Calculated properties

When thermal atomic layer deposition of rhodium on the Rh(111) surface with Rh(Me-amd)(CO)2 followed by O2 and then NH3 (doses: 10 Pa for 2 s then 100 Pa for 10 s then 100 Pa for 10 s, with 5 s purges, Me-amd: N,N'-dimethylacetamidinate) is calculated with a mean-field microkinetic model on RPBE//rev-vdW-DF2 (worse than guessing on published processes) (remark: this model missed its lab check; the model has no sink for the precursor's carbon, so any that stays limits growth; no sign that the precursor is stable), the high-temperature end of the ALD window for a scan from 50 to 400 °C is 75 °C. When two-step Ir-on-Ir(211) thermal ALD (pulse order [CpIr(CO)2] → NH3) (doses: 10 Pa for 2 s then 100 Pa for 10 s, with 5 s purges) is calculated with a mean-field microkinetic model on r2SCAN+rVV10//rev-vdW-DF2 (worse than guessing on published processes) (remark: this model missed its lab check; every site acts as a step edge in the model; the precursor already loosens a ligand as it lands; the model has no sink for the precursor's carbon, so any that stays limits growth; no sign that the precursor is stable), the high-temperature end of the ALD window for a scan from 50 to 400 °C is 400 °C.